Simulation summary

| Compound | Symmetry | Theory | Result |
|---|---|---|---|
| NaAlSi3O8 | P-1 | r²SCAN | average QTAIM atomic volume of Na 9.3 Å^3; average QTAIM atomic volume of Al 3.5 Å^3; average QTAIM atomic volume of Si 2.7 Å^3; average QTAIM atomic volume of O 18.1 Å^3 |
| BaRhIrAs2 | I-4m2 | r²SCAN | average QTAIM atomic volume of Ba 26.4 Å^3; average QTAIM atomic volume of Rh 17.7 Å^3; average QTAIM atomic volume of Ir 20.7 Å^3; average QTAIM atomic volume of As 21.2 Å^3 |
| Cr4SnSe8 | F-43m | r²SCAN | average QTAIM atomic volume of Cr 10.9 Å^3; average QTAIM atomic volume of Sn 22.5 Å^3; average QTAIM atomic volume of Se 29.8 Å^3 |
| 3R-CuRhO2 | - | r²SCAN | average QTAIM atomic volume of Cu 15.1 Å^3; average QTAIM atomic volume of Rh 11.8 Å^3; average QTAIM atomic volume of O 9.9 Å^3 |